Calculated properties

Calculations on rhombohedral NaOsO3 in R-3c, No. 167 with GGA-PBEsol yield an enthalpy of formation of -1.3 eV atom⁻¹.
Calculations on cubic Cs3SO4H in P-43m, No. 215 with mBEEF yield a mean atomic volume of 25 Å³/atom.
With GGA-PBEsol, we obtain for monoclinic Rb2AcYS4 in P2/m, No. 10 (in the Rb2AcYSe4 lattice) a low-frequency dielectric constant of 18.
With r²SCAN, we obtain for orthorhombic Y2AuGe in Amm2, No. 38 (in the Y2PdGe lattice) (remark: without LO-TO splitting) a highest-frequency Γ mode without LO–TO splitting of 201 cm-1.
With GGA-PBEsol, we obtain for rhombohedral ScIn2AlN4 in R3m, No. 160 a B0 of 204 GPa.
With mBEEF, we obtain for monoclinic InGa2AlSb2As2 in Cm, No. 8 (-1% strain applied along the [001] axis) a calculated minimum vertical band gap of 0.474 eV.
Calculations on rhombohedral KCu4P3 in R-3m, No. 166 with GGA-PBEsol yield an average DOS within approximately ±0.2 eV of the Fermi level of 0.447 states/eV per atom.
Calculations on rhombohedral SrIn2PbCl6 in R3, No. 146 with DD-r²SCANH yield a calculated minimum vertical band gap of 5.281 eV.
With GGA-PBEsol, we obtain for trigonal BeZn3Se4 in P3m1, No. 156 a mean atomic volume of 21 Å³/atom.
With PBEsol+SOC, we obtain for orthorhombic SrCaFe4Ge4 in Cmmm, No. 65 an average DOS within approximately ±0.2 eV of the Fermi level of 1.042 states/eV per atom, a largest atomic spin magnetic moment of 2.022 μB and a maximum absolute local orbital moment of 0.072 μB.
With rev-vdW-DF2, we obtain for layered hexagonal MgMoN2 (+4.5% isotropic strain within the (10-10) plane) a calculated band gap Eg of 0.7 eV.
Calculations on monoclinic TlAu2Sb in Pm, No. 6 with SevenNet-0 (machine-learned potential) yield a mean atomic volume of 24 Å³/atom.
Calculations on cubic CoAl7 in Fm-3m, No. 225 (in the CoPd7 lattice) with HSE (remark: doubtful) yield a spin polarization near the Fermi level of -26.50 %.
With HLE17, we obtain for monoclinic InBiS2 in C2/m, No. 12 an average DOS within approximately ±0.4 eV of the Fermi level of 0.145 states/eV per atom.
With r²SCAN, we obtain for orthorhombic KSrI3 in Cmcm, No. 63 (under 4 GPa) (remark: without LO-TO splitting) a highest-frequency Γ mode without LO–TO splitting of 173 cm-1.
Calculations on tetragonal CuGaCl4 in I-4, No. 82 (+1% isotropic strain within the (001) plane) with GGA-PBEsol yield a lowest zone-centre optic mode frequency (negative when imaginary) of 51.61 cm-1, an ε∞ (isotropic average) of 3.358, a n∞ (orientational average) of 1.832 and a ne − no of 0.076.